Calculations on SrPdGa2 (R-3m) with DFT (r2SCAN) yield a ρλ figure of merit along the worst transport axis of 35.0 ×10⁻¹⁶ Ω m² and a spin polarization of the current of -2 %.

Calculations on Mn6Ge2CN (P-4m2) with DFT (r2SCAN) yield a dNN(Mn–C) of 1.96 Å, a dNN(Mn–N) of 1.97 Å and a dNN(Mn–Ge) of 2.71 Å.